DFT results

- AlH(CH3)F* → AlHF* + CH3* on Al/Rh-terminated RhAl(110): harmonic transition-state theory on rev-vdW-DF2 (remark: this method missed its lab check on barriers; a bond is so stretched that an adsorbate may be little more than its pieces) base-10 logarithm of the per-site reverse rate constant in s⁻¹ at 300 °C and unit coverages 8.8
- amorphous InGaZnO4 with a low mass density of 5.24 g cm⁻³, O atom (bonded to 1 In, 1 Ga and 1 Zn; 2.79 Å from the defect) at interstitial H (charge -1; as H on metal; nearest metals In at 1.8 Å, In at 2.9 Å, Zn at 3.3 Å, In at 3.4 Å and Zn at 3.5 Å): r2SCAN (remark: such values missed their lab check; a learned potential made the glass; usually not the lowest form at this charge) ¹⁷O quadrupole coupling C_Q (eQV_zz/h) 6.15 MHz, quadrupolar asymmetry parameter ηQ 0.30
- Cl on the Si site at the (011) twin boundary in MnP-type NiSi, solute replacing Si at 0.9 Å from the GB plane, coverage of 1 atom per 0.66 nm²: r2SCAN (remark: not checked against measurements) E_seg relative to a substitutional site in bulk NiSi (negative if bound) -0.33 eV
- the gas-phase dissociative ionization e⁻ + GeCl2(C2H4) → GeCl2⁺ + C2H4 + 2 e⁻: B2GP-PLYP-D3(BJ)//ωB97X-D3(BJ) (remark: not checked against measurements) thermochemical threshold at 0 K 10.37 eV
- rutile TiO2 with 4 Sc for Ti and 4 Ta for Ti in 8 formula units, lowest arrangement found, stress-free, space group P-421m, the ideal rutile cell's axes a ≤ b: PBEsol (remark: not checked against measurements) a-axis length 4.746 Å, b-axis length 4.746 Å, cell parameter along the c axis 3.135 Å, cell volume per formula unit 35.30 Å^3
- gaseous Sn(C5Me5)2: PBE0-D3(BJ) dipole moment μ 0.19 D, HOMO level -5.28 eV, calculated E_gap (HOMO-LUMO) 4.57 eV, vibrational zero-point energy 1159.4 kJ mol⁻¹, S⦵(298 K) 746 J/(mol K), harmonic frequency of the strongest IR band 3031 cm^-1
- gaseous Ta(NtBu)Br3⁺, doublet, cation of: tribromo(tert-butylimido)tantalum: ωB97X-D3(BJ) zero-point vibrational energy (ZPVE) 3.499 eV
- Ge(100)-(2×1), with one Cl on each dimer atom, etch step (*Ge)2GeCl2 + HCl(g) → (*Ge)GeCl3 + *GeH (HCl breaking the Ge-Ge back bond; once the site has reacted with 1 HCl), 1.28 nm² cell: HSE06-D3(BJ)//r2SCAN+rVV10 (remark: r2SCAN+rVV10 missed its lab check on barriers; includes the strain of a crowded layer) energy barrier from the adsorbed state 1.65 eV, ETS − E_separated reactants 1.45 eV, Eb,rev 1.52 eV, overall barrier (largest rise from any state to a later one) 1.65 eV